{"compound": "IBrCl", "space_group": "P2_1/c, no. 14", "method": "rev-vdW-DF2", "ΔH_f [eV atom⁻¹]": -0.14}
{"compound": "CeHf3N4", "space_group": "R-3m, no. 166", "method": "r2SCAN", "ΔH_f [eV atom⁻¹]": -1.89}
{"compound": "ScBH", "space_group": "R-3m", "method": "r2SCAN+rVV10", "ΔH_f [eV atom⁻¹]": -0.79}
{"compound": "ZrVO3(PO4)", "space_group": "P2_13, no. 198", "method": "r2SCAN", "ΔH_f [eV atom⁻¹]": -2.88}
{"compound": "Sm3GaN", "space_group": "Pm-3m, no. 221", "method": "r2SCAN", "ΔH_f [eV atom⁻¹]": -1.03}
{"compound": "NaLi2H3", "space_group": "Immm, no. 71", "method": "r2SCAN", "ΔH_f [eV atom⁻¹]": -0.37}
{"compound": "Si2ON2", "space_group": "Cmc21", "method": "r2SCAN+D4", "ΔH_f [eV atom⁻¹]": -1.88, "lab value": "formation enthalpy = -887.5 kJ/mol (sinoite, 298.15 K)"}
{"compound": "Cd4BeS5", "space_group": "I-4", "method": "HSE06", "ΔH_f [eV atom⁻¹]": -0.83}